DFT results

## (110) face of bare molybdenum, ordered monolayer of the alcohol C18H38O (R-OH → RO* + ½ H2, R = octadecyl), 4.09 molecules per nm², 2 per cell
optB88-vdW on rev-vdW-DF2 geometries results
remark: not checked against measurements; noisy by about 0.05 eV
Φ_bare: 4.85 eV

## (110) face of bare tungsten, ordered monolayer of the sulfonic acid C10H5F17O3S (R-SO3H → RSO3* + ½ H2, R = 1H,1H,2H,2H-perfluorodecyl), 2.36 molecules per nm², 1 per cell
optB88-vdW on rev-vdW-DF2 geometries results
remark: not checked against measurements; noisy by about 0.05 eV
Φ_bare: 5.06 eV

## (111) face of bare copper, ordered monolayer of the thiol C12H23F3S (R-SH → RS* + ½ H2, R = 12,12,12-trifluorododecyl), 4.55 molecules per nm², 1 per cell
optB88-vdW on rev-vdW-DF2 geometries results
remark: not checked against measurements; noisy by about 0.05 eV
Φ_bare: 5.09 eV

## bare Au(111), ordered monolayer of the thiol C18H38S (R-SH → RS* + ½ H2, R = octadecyl), 4.58 molecules per nm², 1 per cell
optB88-vdW on rev-vdW-DF2 geometries results
remark: not checked against measurements; noisy by about 0.05 eV; without the herringbone reconstruction
Φ_bare: 5.48 eV